Within PET-OMAD-S (machine-learned potential), L12 Pt3Sn (space group No. 221) ([111] axis strained uniaxially by +1%) is found to have an elastic strain energy of 0.965 meV atom⁻¹ and a uniaxial stress (+ tensile, − compressive) of 1.909 GPa.
RbTiBr3 (space group P63/mmc) (-1.6% biaxial strain in the (11-20) plane) was studied in DFT (LDA) (remark: doubtful), where its spin polarisation of the electronic states near the Fermi level equals 67.04 %.
Within r2SCAN+D3(BJ), C4H10N4O2 (space group P21/c) (+1.8% shear strain between [010] and [001]) (remark: doubtful) is found to have an orientationally averaged effective hole mass (harmonic average) of 5.202 mₑ.
Ag2BiAsSe4 (space group Imma) was studied in SevenNet-l3i5 (machine-learned potential), where its average volume per atom equals 23.7 Å³ per atom.
ZrGe5As8 (space group No. 82) was studied in PET-MAD-S 1.6 (machine-learned potential), where its frequency of the lowest Γ-point optical mode (negative values denote imaginary frequencies) equals -42.00 cm⁻¹.
Within r2SCAN-L, Be3HgS4 (space group No. 215) is found to have an average volume per atom of 17.1 Å³ per atom.
NbNO5 (space group No. 129) was studied in DFT-PBEsol, where its average volume per atom equals 10.6 Å³ per atom.
Rb2MgMnF6 (space group No. 123) (ε_biax = +0.5% in the (001) plane) was studied in PBEsol+U (remark: not the ground state), where its calculated VBM–CBM gap equals 3.56 eV.
Within DFT-PBEsol, PbB2Te4 (space group No. 97) is found to have a frequency of the lowest Γ-point optical mode (negative values denote imaginary frequencies) of 10.65 cm⁻¹.
Within MACE-MPA-0 (machine-learned potential), ScMnAu2 (space group No. 123) (remark: not the ground state) is found to have an incompressibility of 94 GPa.
NaCa2Fe2N3 (space group Cc) was studied in hybrid DFT (HSE06), where its calculated minimum vertical band gap equals 1.869 eV and its largest local magnetic moment (spin contribution) equals 3.025 Bohr magnetons.
KAuC2N2 (space group No. 166) was studied in hybrid DFT (HSE06), where its effective mass of electrons equals 0.75 mₑ.
Ba2SrIrO6 (space group Fm-3m) was studied in vdW-DF-cx, where its average DOS within approximately ±0.2 eV of the Fermi level equals 0.415 states/eV per atom, its spin polarisation of the electronic states near the Fermi level equals 43.95 % and its largest local magnetic moment (spin contribution) equals 1.304 Bohr magnetons.
Within evGW0@r2SCAN, stannite Cu2ZnSiTe4 (space group No. 121) (+3% biaxial strain parallel to (110), zero out-of-plane strain) is found to have a calculated VBM–CBM gap of 0.56 eV. When unstrained Cu2ZnSiTe4 (tetragonal, I-42m) is measured, the band gap is 1.47 eV.
Within DFT (r2SCAN), V6C3N (space group No. 146) is found to have a calculated VBM–CBM gap of 0.00 eV.
Within hybrid DFT (HSE06), SnPSe (space group No. 71) is found to have a calculated VBM–CBM gap of 0.00 eV.